First-principles data

| Formula | Symmetry | Case | Theory | Remark | Result | expt. |
|---|---|---|---|---|---|---|
| MnAl | #221 | +0.8% biaxial strain in the (110) plane | LDA | - | DOS within ~0.2 eV of E$_F$ 1.092 states/eV per atom; mean magnitude of the group velocity on the Fermi surface 2.646 10⁵ m/s; spin polarisation of the electronic states near the Fermi level -82.52 %; largest on-site spin moment 1.768 Bohr magnetons; energy relative to the unstrained structure 1.531 meV atom⁻¹; average in-plane stress (σ$_{xx}$ + σ$_{yy}$)/2 (tensile > 0) 2.498 GPa | unstrained MnAl (τ, P4/mmm): ordered moment 1.94 μB (for Mn) |
| La$_3$YPd$_4$O$_{10}$ | #6 | - | r2SCAN | doubtful | harmonic mean of the directional hole effective masses 4.310 m_e | - |
| SnZrGe2O7 | C2 | - | r2SCAN | - | wavenumber of the lowest-lying optical phonon at the Brillouin zone centre (negative if imaginary) -41.39 cm^-1 | - |
| HfWPtS$_6$ | #156 | - | LDA (VWN) | - | DOS within ~0.2 eV of E$_F$ 0.193 states/eV per atom | - |